{"compound": "Y2PdAu3Ge4", "space_group": "P-4m2", "method": "r2SCAN", "Bader partial charge averaged over Y sites [e]": 1.80, "Bader partial charge averaged over Pd sites [e]": -0.58, "Bader partial charge averaged over Au sites [e]": -1.05, "Bader partial charge averaged over Ge sites [e]": 0.03}
{"compound": "C30H30Er2N2O16", "space_group": "P-1", "method": "r²SCAN+rVV10", "mean N Bader volume [Å^3]": 11.3, "mean H Bader volume [Å^3]": 5.6, "mean Er Bader volume [Å^3]": 12.1, "mean C Bader volume [Å^3]": 9.2, "mean O Bader volume [Å^3]": 15.7}